{"formula": "zinc-blende GaAs", "case": "V(As)–Ga(As) pair, charge +1, atom: As with 4 Ga at 2.41 to 2.50 Å, 4.6 Å from the defect", "xc": "r2SCAN ΔSCF", "remark": "such values missed their lab check; one k-point can split like atoms by about 0.3 eV", "change in arsenic 3d binding energy from its perfect-crystal value [eV]": 0.32, "As 3d initial-state CLS vs. defect-free bulk [eV]": 0.37, "core-hole screening component of the arsenic 3d XPS chemical shift vs. the defect-free crystal [eV]": -0.05}